DFT results

DFT (r2SCAN) gives Sc2InN3 (C2/c) (remark: without LO-TO splitting) an ω_max(Γ) of 617 cm-1.
DFT (PBEsol) gives Au7Pt (Fm-3m) (remark: without LO-TO splitting) an ω_max(Γ) of 162 cm-1.